compound, system, theory, remark, result
amorphous Si3N4 surface with 4.3 F/nm² and 4.3 NH/nm², "etch step (*N)2SiF2 + CF4(g) → (*N)SiF3 + *N(CF3) (CF4 breaking the Si-N back bond; once the site has reacted with 1 HF), reacting Si: initial d(Si-F) = 1.58, 1.58 Å, d(Si-N) = 1.72, 1.74 Å, 1.72 Å bond broken, 1.16 nm² supercell", r2SCAN+rVV10, "its edge-sharing tetrahedra may be unusually reactive; one patch of a glass that a learned potential made; one site of one small amorphous model; the surface is metastable, as it has a lower form", product Si-F bond length (new bond) 1.57 Å; product N-C bond length (new bond) 1.40 Å
α-cristobalite SiO2(101) with 4.9 single silanols per nm², "surface O atom (bonded to H and Si, and to Al of the adsorbate; donating an H bond to O; 0.1 Å below the adsorbate-free surface's top heavy atom) beside intact adsorbed AlBr3, coverage 0.61 per nm²", PBEsol ΔSCF on r2SCAN+rVV10 geometries, "its lab check passed, but had no case like this", "O 1s binding energy (referenced to the vacuum level of the adsorbate-free surface, calibrated to one measured line) 539.78 eV; O 1s binding energy shift relative to the substrate peak 1.84 eV"